| Formula | Space group | Functional | Result |
|---|---|---|---|
| AuCuSeS3 | P21/m | r2SCAN+rVV10 | formation energy -0.2 eV per atom |
| trigonal Nb₄WC₂N₃ | P3m1, trigonal | r2SCAN+rVV10 | density of states within about 0.4 eV of the Fermi level 0.310 states/eV per atom |